First-principles data

1. NbAg3 in P4/nmm: r2SCAN-L density of states within about 0.2 eV of the Fermi level 0.577 states/eV per atom
2. Hf2TiS2Se4 in P3m1: r2SCAN+rVV10 (remark: doubtful: the gap is so narrow that the bands may be crossed or inverted) calculated smallest direct gap 0.352 eV
3. GaBiCl6 in P312: vdW-DF calculated band gap 2.84 eV
4. La3Y3Zn3AlGa2 in Imm2: HSE06 formation energy -0.50 eV per atom